Q: What does r2SCAN+rVV10 give for a shorted metal-ferroelectric-metal structure of Pca2_1 HfO2(001) with W(110) as top and bottom electrodes (8 cation planes thick, bcc W strained to fit the film, abrupt single-domain model, polarization counted from cubic fluorite, with 1/2 O removed for each outermost cation at its top interface, polarized toward the top interface, at the interface that the polarization points away from) (remark: not checked against measurements)?
A: The areal density of contacts from the film's O to the electrode's W is 19.1 per nm², the shortest length of contacts from the film's O to the electrode's W is 2.07 Å, the mean length of contacts from the film's O to the electrode's W is 2.19 Å, the areal density of contacts from the film's Hf to the electrode's W is 28.0 per nm², the shortest length of contacts from the film's Hf to the electrode's W is 2.91 Å and the mean length of contacts from the film's Hf to the electrode's W is 3.42 Å.

Q: What does r2SCAN on r2SCAN+rVV10 geometries give for HfS2(P-3m1):Br_S 1.04%, 3.1×10²⁰ cm⁻³ (bulk layered phase, periodic dopants (q = 0), cell fixed to the undoped r2SCAN+rVV10 lattice) (remark: the same calculation in HSE06 missed its lab check)?
A: The change from spin-orbit coupling in the optical effective mass (undoped host with as many electrons in rigid bands) is 0.0 %.